Computed values

Formula & Symmetry & Case & Functional & Remark & Result \\
\hline
CuSnO2 & P4mm & sheet, 2 layers & LDA & doubtful & energy of cleavage 0.48 J m-2 \\
Ti2N2O & Cmc21 & (110) surface, 5.1 Å film & PBEsol & - & surface energy 1.21 J m-2 \\
Al5PAs3Sb & Imm2 & (010) surface, 6.1 Å film & HSE06 & - & calculated minimum direct band gap 0.881 eV \\
trigonal In5GaN6 & P31m, No. 157 & Mg dopant on an In site (site 2 of 2), 1 out of 15 & r2SCAN & - & ΔE_sub -0.06 eV \\
monoclinic ordered ZrGe0.5Si1.5O6 & P2, No. 3 & - & MACE-MPA-0+D3(BJ) (machine-learned potential) & doubtful: the cell and its end members may not have kept one structure & mixing energy relative to GeSiO4 and ZrSiO4 in the P2 structure -39.34 meV/atom \\
monoclinic In6P5Sb & Pm, No. 6 & Pb dopant on an In site (site 6 of 6), 1 out of 12 & PBE & - & a-axis lattice constant 7.484 Å; cell parameter along the b axis 4.332 Å; c-axis lattice parameter 10.56 Å; average nearest-neighbor distance at the 4-coordinate dopant site 2.735 Å; ΔV_atom/V_atom 1.936 % \\
cubic CsRbSnCl6 & F-43m, No. 216 & - & PBEsol & - & calculated band gap 2.47 eV \\
rhombohedral ordered Ga0.2Al0.8P0.8As0.2 & R3m, No. 160 & - & PBEsol & - & direction-averaged hole mass m_h (harmonic mean) 0.322 m_0; Voigt–Reuss–Hill shear modulus 45.56 GPa; E_Hill 115.6 GPa; stiffness matrix element C11 152.8 GPa; stiffness matrix element C12 53.05 GPa \\
Heusler ZrCo2Sn & Fm-3m & (110) surface, 8.8 Å film & r²SCAN+rVV10 & doubtful & workfunction 4.13 eV \\
trigonal TiMoN2 & P-3m1, No. 164 & - & revPBE & - & calculated band gap 0.00 eV \\
TaSnSe4 & P2/m & - & r2SCAN & - & density of electronic states g(E) within roughly 0.2 eV on either side of the Fermi level 0.390 states/eV per atom \\
fluorite-type cobalt disilicide & - & - & PBEsol & - & density of electronic states g(E) within roughly 0.2 eV on either side of the Fermi level 0.331 states/eV per atom; average v_F 7.720 10⁵ m/s \\
orthorhombic Sc4AlInN6 & Cmmm, No. 65 & - & PBE & - & a-axis lattice constant 4.498 Å; cell parameter along the b axis 13.46 Å; c-axis lattice parameter 4.491 Å; density ρ 4.955 g/cc; mean nearest-neighbour distance 2.177 Å; minimum distance between any two atoms 2.106 Å \\
trigonal In3Al2GaN6 & P31m, No. 157 & - & PBE & - & H_V (empirical estimate) 11.05 GPa; speed of sound (longitudinal, polycrystalline) 6.561 km s⁻¹; polycrystalline transverse sound velocity 3.592 km s⁻¹; Debye temperature derived from elastic moduli 501.2 K \\
thortveitite-type cadmium pyroarsenate & - & (1 1 0) face, t_film = 5.6 Å & PBE0@PBE & - & VBM depth below vacuum 9.23 eV \\
NiIrSi2 & Pmn21 & (100) surface, 6.9 Å film & r2SCAN & - & density of electronic states g(E) within roughly 0.2 eV on either side of the Fermi level 0.483 states/eV per atom \\